optB88-vdW predicts that Al2PtNi (space group P4/mmm) has a density of states N(E) averaged over approximately EF ± 0.2 eV of 0.413 states/eV per atom and an average vF of 6.770 10⁵ m/s.
MS-B86bl gives Cu2Fe2Co (space group P2/m) a density of states N(E) averaged over approximately EF ± 0.4 eV of 0.659 states/eV per atom, a spin polarisation in the vicinity of the Fermi level of -52.48 % and a maximum site-projected spin moment of 2.749 μ_B.
MS2 gives Sc2RuIn (space group P4/mmm) (at 3 GPa) a density of states N(E) averaged over approximately EF ± 0.2 eV of 0.342 states/eV per atom and an average vF of 5.733 10⁵ m/s.
MACE-MPA-0 (machine-learned potential) predicts that Cu2RuV (space group P4/mmm) has a frequency of the lowest Γ-point optical mode (negative values denote imaginary frequencies) of 114.4 cm⁻¹.
DFT (r2SCAN) gives Ga2In2PSb3 (space group Cm) a volume per atom of 29.5 Å³/atom.
DFT (r2SCAN) predicts that MoTa5 (space group P-3m1) has a volume per atom of 17.6 Å³/atom.
EAM (force field) gives AgAu2Cu2 (space group C2/c) ((001) biaxial strain, ε = +1.5%) a volume per atom of 15.3 Å³/atom.
DFT (PBEsol) predicts that RhAu2CsCl6 (space group R-3) (remark: doubtful) has a hole effective mass (harmonic mean over directions) of 2.516 m_0.